DFT results

Calculations on Sb2AsS2 in C2/m with HSE12s yield a calculated maximum gap around the Fermi energy of 0.570 eV and a calculated electronic gap between occupied and empty levels of 0.570 eV.

With DFT (r2SCAN), we obtain for the (10-10) surface of V4Au2CN in P-3m1 (10.1 Å film) (remark: doubtful: the cells may be in different spin or electronic states, so their differences needn't come from the stated change) an E_surf of 2.51 J m-2.